Compound & Method & Remark & Vacancy-mediated migration barrier of substitutional Ar on Ru sites, as an Ar–vacancy pair [eV] \\
\hline
bulk diffusion of Ar in Ru & RPBE & the same calculation in r2SCAN missed its lab check & 2.87 \\